{"compound": "gas-phase dissociative attachment (e + SiCl2(OSiH3) → SiH3O + SiCl2⁻)", "method": "B2GP-PLYP-D3(BJ)//ωB97X-D3(BJ)", "remark": "not checked against measurements", "thermochemical threshold energy at 0 K [eV]": 2.75}
{"compound": "Ir adatom on porous free-standing graphene lacking one six-atom ring, the 6 dangling-bond edge atoms each capped by one F", "method": "rev-vdW-DF2 on r²SCAN+rVV10 geometries", "remark": "not checked against measurements; a trap on the path costs more to leave; the highest hop lies on one face, not in the crossing", "barrier to pass through the sheet from where it lands [eV]": 1.54}
{"compound": "gas-phase reaction W(NEtMe)6 + H2O → W(NEtMe)5(OH) + HNEtMe", "method": "ωB97M(2)//PBE0-D3(BJ)", "remark": "not checked against measurements", "reaction enthalpy at 298 K [kJ/mol]": -38.2}
{"compound": "amorphous In-Ga-Zn oxide (In:Ga:Zn = 2:2:1)", "system": "In atom (bonded to 6 O; 3.12 Å from the defect) at interstitial H (charge -1; as H on metal; nearest metals In at 1.9 Å, In at 2.0 Å, In at 2.8 Å, In at 3.1 Å and In at 3.4 Å)", "method": "r2SCAN", "remark": "not checked against measurements; a learned potential made the glass; usually not the lowest form at this charge; without the cell's charged background, about 0.2 eV higher per unit of positive charge; with the core hole its sign may differ", "initial-state In 1s binding-energy shift (relative to its element's mean in the defect-free film) [eV]": -0.12, "initial-state In 1s binding-energy shift (relative to the same atom without the defect) [eV]": 0.06}
{"compound": "hydrogen-terminated silicon (110) surface with one H atom on each topmost Si", "system": "Si2H6 adsorbed, 1.25 nm² cell", "method": "r²SCAN+rVV10", "shortest distance from the molecule's Si to the surface's H [Å]": 3.03}
{"compound": "reaction Ir(Me-amd)(CO)2* → Ir(CO)2* + Me-amd* on Ir(111)", "system": "Me-amd: N,N'-dimethylacetamidinate", "method": "rev-vdW-DF2", "remark": "DFT didn't follow the whole path", "Ir-N distance in the transition state (breaking bond) [Å]": 2.21, "magnitude of the transition state's imaginary frequency (rigid slab) [cm-1]": 17, "net Bader charge on the adsorbate in the transition state [e]": -0.17, "zero-point correction to the forward barrier [eV]": 0.03}
{"compound": "cuprite (Cu2O)", "system": "N_O defect", "method": "r2SCAN", "remark": "this charge state isn't settled", "distance from the N atom to its nearest neighbour, Cu (charge +1) [Å]": 1.80, "displacement of the N atom from the lattice site (charge +1) [Å]": 0.04}
{"compound": "gaseous AlMe2(NiPr2)", "system": "name: (diisopropylamido)dimethylaluminium", "method": "ωB97M-V//ωB97X-D3(BJ)", "remark": "not checked against measurements; the ion is at best metastable", "adiabatic electron affinity [eV]": -0.33, "anion vertical detachment energy [eV]": 0.36}